| compound | system | functional | remark | result |
|---|---|---|---|---|
| InP:Cd (F-43m, N_Cd = 3.1×10²⁰ cm⁻³, 1.56% of In sites) | neutral dopants in a periodic supercell, lattice constants fixed at the undoped r2SCAN+rVV10 values, without SOC | LAK on r2SCAN geometries | the same calculation in HSE06 missed its lab check | rise of the absorption edge 0.175 eV; optical effective mass of the holes 0.565 m_e; unscreened plasma energy 0.865 eV |
| InAs:Zn (F-43m, N_Zn = 5.6×10²⁰ cm⁻³, 3.12% of In sites) | neutral dopants in a periodic supercell, lattice constants fixed at the undoped r2SCAN+rVV10 values, without SOC | TASK on r2SCAN geometries | the same calculation in HSE06 missed its lab check | rise of the absorption edge (undoped host with as many holes in rigid bands) 0.365 eV; optical effective mass (undoped host with as many holes in rigid bands) 0.460 m_e; unscreened plasma energy (undoped host with as many holes in rigid bands) 1.29 eV |
| InGaZnO₄ (R3m) containing 1.4×10²¹ cm⁻³ of Ti_Ga defects (11.1% of Ga sites) | crystalline, Ga and Zn in distinct layers, ordered neutral dopants, lattice constants fixed at pristine r2SCAN values, SOC neglected | r2SCAN | the same calculation in HSE06 missed its lab check | rise of the absorption edge (undoped host with as many electrons in rigid bands) 1.350 eV; optical effective mass (undoped host with as many electrons in rigid bands) 0.467 m_e; unscreened plasma energy (undoped host with as many electrons in rigid bands) 2.01 eV |
| InAs:Ge (F-43m, N_Ge = 6.6×10²⁰ cm⁻³, 3.7% of As sites) | neutral dopants in a periodic supercell, lattice constants fixed at the undoped r2SCAN+rVV10 values, without SOC | LAK on r2SCAN geometries | the same calculation in HSE06 missed its lab check | rise of the absorption edge 0.297 eV; optical effective mass of the holes 0.497 m_e; unscreened plasma energy 1.35 eV |
| In-doped ZnO (P63mc, 2.08% of Zn sites substituted, 8.8×10²⁰ cm⁻³) | neutral dopants arranged periodically, fixed undoped r2SCAN cell, without spin-orbit interaction | r2SCAN | the same calculation in HSE06 missed its lab check | rise of the absorption edge (undoped host with as many electrons in rigid bands) 1.176 eV; optical effective mass (undoped host with as many electrons in rigid bands) 0.437 m_e; unscreened plasma energy (undoped host with as many electrons in rigid bands) 1.67 eV |
| Sb-doped ZnO (P63mc, 1.39% of Zn sites substituted, 5.9×10²⁰ cm⁻³) | neutral dopants in a periodic supercell, lattice constants fixed at the undoped r2SCAN values, 3m site symmetry, without SOC | r2SCAN | the same calculation in HSE06 missed its lab check; another form is close in energy, and other methods may prefer it | rise of the absorption edge (undoped host with as many electrons in rigid bands) 0.956 eV; optical effective mass (undoped host with as many electrons in rigid bands) 0.395 m_e; unscreened plasma energy (undoped host with as many electrons in rigid bands) 1.43 eV |
| InAs:S (F-43m, N_S = 6.6×10²⁰ cm⁻³, 3.7% of As sites) | neutral dopants in a periodic supercell, lattice constants fixed at the undoped r2SCAN+rVV10 values, without SOC | TASK on r2SCAN geometries | the same calculation in HSE06 missed its lab check | rise of the absorption edge (undoped host with as many electrons in rigid bands) 1.403 eV; optical effective mass (undoped host with as many electrons in rigid bands) 0.264 m_e; unscreened plasma energy (undoped host with as many electrons in rigid bands) 1.85 eV |
| InAs:Ge (F-43m, N_Ge = 6.6×10²⁰ cm⁻³, 3.7% of In sites) | neutral dopants in a periodic supercell, lattice constants fixed at the undoped r2SCAN+rVV10 values, without SOC | HSE06 on r2SCAN geometries | this method missed its lab check; the sampled k-points may miss some valleys | rise of the absorption edge (undoped host with as many electrons in jellium) 1.487 eV; optical effective mass (undoped host with as many electrons in jellium) 0.231 m_e; unscreened plasma energy (undoped host with as many electrons in jellium) 1.98 eV |